Computed values

Formula; Symmetry; Method; Enthalpy of formation [eV atom⁻¹]
Na2TlCrO4; I-42m; r2SCAN+U; -1.74
LiFeS2; Pna21; r2SCAN+rVV10; -0.93
Cs3Bi; Fm-3m; DFT (PBE); -0.33
V2B4O11; P1; r2SCAN+U; -2.44
Na2Mn4CdP4; Pmm2; DFT (r2SCAN); -0.56
LiNiB; P6222; DFT (PBE); -0.27
Li4PbSb2; R-3m; DFT (r2SCAN); -0.56
NaMgBi; Pnma; DFT (PBE); -0.40
MgSiF6; I4/m; hybrid DFT (HSE06); -3.50
hexagonal LiSrPO4; P63; DFT (r2SCAN); -2.90
Be5B12; P1; r2SCANh; -0.01
Li10Ni27Sn3O40; P1; r2SCAN+U; -1.45